tetragonal TiRu5Al4 (No. 123) by r2SCAN meta-GGA → a-axis lattice constant 3.010 angstrom, unit cell dimension c 14.93 angstrom, calculated density 8.116 g/cc, average nearest-neighbour interatomic distance 2.595 angstrom, minimum distance from Ti to its nearest neighbors 2.618 angstrom, longest Ti–X distance (X = first-shell neighbor) 2.618 angstrom